Simulation summary

formula, case, functional, remark, E_act vs. separately adsorbed reactants [eV]
reaction Ir(EtCp)(chd)* + O* → Ir(chd)* + cyclo[C(CH2CH3)(O)CHCHCHCH]* on Ir(111) precovered with 5.0 O per nm², "1.61 nm² cell, chd: 1,3-cyclohexadiene", rev-vdW-DF2, "this method missed its lab check on clean surfaces' barriers; an adsorbed state may be short-lived; the path may rise further; only an estimate, as no saddle converged", 1.14
conversion of surface-bound Al(CH3)3 and MoF5 into surface-bound Al(CH3)3F and MoF4 on Mo(110), -, optB88-vdW//rev-vdW-DF2, "the same calculation in rev-vdW-DF2 missed its lab check; only an estimate, as no saddle converged; further bonds break past the saddle", 0.72
reaction Rh(acac)(CO)2* + O* → Rh(CH3C(O)CHC(CH2)O)(CO)2* + OH* on Rh(211) precovered with 7.9 O per nm², "1.78 nm² cell, acac: acetylacetonate", RPBE//rev-vdW-DF2, "the surface itself rearranges; the layer rearranges into a higher form than its reference, and a lower one may exist; the barrier may be too high, as the path starts above the reactants' lowest state", 2.90
reaction ZrCp2Cl2* + H* → ZrCpCl2* + CpH* on Al-terminated D023-ZrAl3(110), -, RPBE//rev-vdW-DF2, "a lower path, on which other bonds change too, may exist; only an estimate, as no saddle converged", 2.12
the reaction Ru(dmpd)2* + O* → Ru(CH3C(CH2)CC(CH2)CH3)(dmpd)* + OH* on Ru(10-11), "dmpd: 2,4-dimethylpentadienyl", RPBE//rev-vdW-DF2, -, 1.04